r2SCAN meta-GGA run on CaLaAuSi3 in Fmmm finished: elastic modulus c44 = 41.5 GPa, elastic modulus c55 = 63.9 GPa, elastic modulus c66 = 52.0 GPa